Calculations on a neutral molybdenum antisite on the phosphorus site in MoCoP$_{2}$ (P6$_{3}$/mmc, #194) (32-atom cell) with hybrid DFT (HSE06) yield a density of states within about 0.4 eV of the Fermi energy of 0.267 states/eV per atom. With hybrid DFT (HSE06), we obtain for Ta3Ti2C5 (R-3m) a density of states within about 0.4 eV of the Fermi energy of 0.235 states/eV per atom. With MGGAC, we obtain for tungsten incorporated on the tantalum sublattice (site 2 of 4) in MoTa$_{7}$ (P2/m, #10) (1 in 28) a density of states within about 0.4 eV of the Fermi energy of 1.080 states/eV per atom. With DFT (PBEsol), we obtain for aluminum incorporated on the germanium sublattice in V$_{4}$GeSiN$_{2}$ (P$\bar{6}$m2, #187) (1 in 4) a density of states within about 0.4 eV of the Fermi energy of 0.766 states/eV per atom. With DFT (PBEsol), we obtain for a neutral cobalt antisite on the carbon site in CuCoLa$_{2}$C (P4/mmm, #123) (30-atom cell) a density of states within about 0.4 eV of the Fermi energy of 0.688 states/eV per atom. With DFT (PBEsol), we obtain for a neutral palladium vacancy defect in Pd$_{2}$Mo (I4/mmm, #139) (27-atom cell) a density of states within about 0.4 eV of the Fermi energy of 0.754 states/eV per atom. With r2SCAN+D3(BJ)-ATM+SOC, we obtain for a neutral arsenic antisite on the gallium site (site 1 of 4) in AlGa$_{2}$N$_{2}$As (Pm, #6) (24-atom cell) a density of states within about 0.4 eV of the Fermi energy of 0.057 states/eV per atom. Calculations on Ir$_{3}$Ta$_{2}$Mg$_{2}$ (R$\bar{3}$m, #166) with r2SCAN-L yield a density of states within about 0.4 eV of the Fermi energy of 0.377 states/eV per atom. Calculations on Sn substituting for Nb (site 2 of 3) in TiNb7 (I4/mmm) (1 in 28) with DFT (PBEsol) yield a density of states within about 0.4 eV of the Fermi energy of 1.333 states/eV per atom. With optB88-vdW, we obtain for a neutral Zn-on-Al antisite in Ca5Zn2Al (Fmmm) (32-atom cell) a density of states within about 0.4 eV of the Fermi energy of 0.896 states/eV per atom. With BEEF-vdW, we obtain for Al$_{5}$GaSrBa$_{4}$ (P$\bar{6}$m2, #187) a density of states within about 0.4 eV of the Fermi energy of 0.695 states/eV per atom. With TM, we obtain for a neutral platinum vacancy defect in PtVHf$_{2}$N (P4/mmm, #123) (30-atom cell) a density of states within about 0.4 eV of the Fermi energy of 0.598 states/eV per atom, a spin polarization P close to the Fermi level of -19.33 %, a total spin moment m$_{s}$ of the cell of 6.741 Bohr magnetons and a largest single-site spin moment (m$_{max}$) of 0.946 Bohr magnetons. With EV93, we obtain for a neutral bismuth vacancy defect in BiMg$_{2}$O$_{4}$ (I4$_{1}$/amd, #141) (28-atom cell) a density of states within about 0.4 eV of the Fermi energy of 0.319 states/eV per atom. Calculations on a neutral V vacancy in V2W (Fd-3m) (24-atom cell) with MS0 yield a density of states within about 0.4 eV of the Fermi energy of 0.814 states/eV per atom. Calculations on cadmium incorporated on the gold sublattice in Zn$_{4}$AuRh$_{3}$ (Pmmm, #47) (1 in 4) with hybrid DFT (HSE06) yield a density of states within about 0.4 eV of the Fermi energy of 0.219 states/eV per atom. With SOGGA, we obtain for a neutral yttrium vacancy defect (next to 4 S and 2 Te) in Y$_{3}$Te$_{2}$S$_{2}$ (P$\bar{1}$, #2) (35-atom cell) a density of states within about 0.4 eV of the Fermi energy of 0.182 states/eV per atom. Calculations on lead incorporated on the tantalum sublattice in A15 SnTa$_{3}$ (1 in 24) with DFT (r2SCAN) yield a density of states within about 0.4 eV of the Fermi energy of 0.695 states/eV per atom. Calculations on a neutral nitrogen vacancy defect (site 4 of 6) in TiZrN$_{2}$ (P4mm, #99) (48-atom cell) with hybrid DFT (HSE06) yield a density of states within about 0.4 eV of the Fermi energy of 0.340 states/eV per atom. Calculations on a neutral Pd vacancy (site 5 of 5) in WPd12Sn3 (P4/mmm) (32-atom cell) with r2SCAN+SOC yield a density of states within about 0.4 eV of the Fermi energy of 0.497 states/eV per atom. With hybrid DFT (HSE06), we obtain for Zn$_{3}$Mg$_{6}$Sr$_{2}$ (P$\bar{6}$2m, #189) a density of states within about 0.4 eV of the Fermi energy of 0.505 states/eV per atom. With DFT (r2SCAN), we obtain for arsenic incorporated on the phosphorus sublattice (next to 3 Ir and 6 Mg) in IrMgP (P$\bar{6}$2m, #189) (5.56% As) a density of states within about 0.4 eV of the Fermi energy of 0.215 states/eV per atom. With DFT-LDA, we obtain for a neutral calcium vacancy defect (3-fold site) in Bi$_{3}$Ca$_{5}$ (P6$_{3}$/mcm, #193) (32-atom cell) a density of states within about 0.4 eV of the Fermi energy of 0.254 states/eV per atom. Calculations on silver incorporated on the palladium sublattice (12-fold site) in Pd$_{3}$SrSi (C2/m, #12) (1 in 18) with DFT (PBEsol) yield a density of states within about 0.4 eV of the Fermi energy of 0.398 states/eV per atom. Calculations on a neutral tin vacancy defect (site 1 of 3) in Sn$_{3}$Ge$_{4}$C (P3m1, #156) (32-atom cell) with HSE12s yield a density of states within about 0.4 eV of the Fermi energy of 0.164 states/eV per atom.